crystal, symmetry, case, functional, remark, work function Φ [eV]
(100)-oriented tetragonal Al2NiTa surface, No. 119, 9.4 Å film, DFT (PBE), -, 4.38
(110)-oriented half-Heusler NiMnAs surface, -, 4.0 Å film, DFT-LDA, -, 4.39
MoS2, -, "Re_{Mo} center in a sheet, 14.3% Re", DFT (PBE), -, 4.00
(010)-oriented monoclinic RhSi surface, No. 14, 4.6 Å film, DFT-LDA, -, 5.04
(010)-oriented monoclinic Sb4SeTe5 surface, No. 12, 6.3 Å film, DFT (PBEsol), -, 4.83
tetragonal PdBi2, -, "free-standing 2D crystal, 1 layer", PBE+D3(BJ), -, 3.62
Ni4HfAs2, -, "slab model of the (001) surface, about 8 Å thick (on the ordered crystal's own axes), with Fe for the outermost Ni", DFT (PBE), -, 4.29
(100)-oriented tetragonal MoZrTe8 surface, No. 89, 19.7 Å film, DFT (PBE), -, 4.85
(001)-oriented tetragonal Ni2Fe surface, No. 139, 10.6 Å film, DFT (PBE), -, 4.52
(010)-oriented orthorhombic MoPAs surface, No. 36, 5.8 Å film, r2SCAN meta-GGA, -, 4.92
CdI2-type FeI2, -, "free-standing 2D crystal, 3 layers", rev-vdW-DF2, -, 5.15
(100)-oriented tetragonal MnRbTe2 surface, No. 119, 6.5 Å film, DFT (PBEsol), -, 3.84
(110)-oriented CuAu-type BiLi surface, -, 7.1 Å film, DFT (PBE), -, 4.19
(010)-oriented monoclinic GaB2N2As surface, No. 8, 4.5 Å film, PBE+D3(BJ), -, 4.86
(110)-oriented CsCl-type FeCo surface, -, 11.9 Å film, vdW-DF, -, 4.44
AgAuPdSn, Pmn21, "(100) surface, 9.4 Å film", rSCAN, -, 4.75
(110)-oriented B2 RhSc surface, -, 13.5 Å film, HSE06 hybrid DFT, doubtful, 4.08
(100)-oriented orthorhombic AlCuH4 surface, No. 65, 8.8 Å film, WC, -, 4.18
HfCoSi, -, "(110) film, about 8 Å thick (on the ordered crystal's own axes), with Pt for the outermost Co", DFT (PBEsol), -, 4.34
HfSSe, -, "Sb substituting for Se in a sheet, 1 in 12", DFT (PBEsol), -, 5.46
WMoTe4, Pm, "sheet, 1 layer", PBE+D3(BJ), -, 4.42
(010)-oriented orthorhombic IrTiSi2 surface, No. 26, 9.3 Å film, DFT (PBE), -, 4.72
(001)-oriented rock-salt CdO surface, -, 20.9 Å film, revPBE+D3(BJ), doubtful, 4.56
Li3Ag, Fm-3m, "(110) surface, 11.3 Å film", DFT (PBEsol), -, 3.31
CdH2O2, -, "N_{O} center in a sheet, 1 in 14", DFT (PBEsol), doubtful, 3.62
ZrHf2Se3Te3, -, "As_{Te} center (site 1 of 3) in a sheet, 16.7% As", DFT (PBE), -, 5.25
(010)-oriented orthorhombic SnVNb2 surface, No. 40, 11.0 Å film, DFT (PBE), -, 4.43
Ge2SSe, -, "Ge_{Se} (q = 0) center in a sheet, 32-atom cell", DFT (PBE), "doubtful: the k-mesh, or the interpolation on it, may be too coarse", 4.41
HfTi2N3, I4/mmm, "(110) surface, 8.7 Å film", WC, -, 2.34
(110)-oriented cubic SnCoRu2 surface, No. 225, 4.4 Å film, DFT (PBE), -, 4.54
(100)-oriented tetragonal Al4CuRh surface, No. 97, 9.0 Å film, DFT (PBEsol), -, 4.34
tetragonal CsO2, I4/mmm, "(001) surface, 14.3 Å film", DFT (PBEsol), -, 4.15